Formula & Space group & Theory & Electric field gradient V$_{zz}$ at K [×10²¹ V/m²] & K quadrupolar asymmetry parameter η$_{Q}$ & Magnitude of C$_{Q}$(K) [MHz] & Highest pure quadrupole resonance frequency of potassium [MHz] & Electric field gradient V$_{zz}$ at Cr [×10²¹ V/m²] & Cr quadrupolar asymmetry parameter η$_{Q}$ \\
\hline
K3Cr3TiO8 & R-3m & r²SCAN+U & -6.56 & 0.51 & 9.57 & 4.99 & -1.46 & 0.45 \\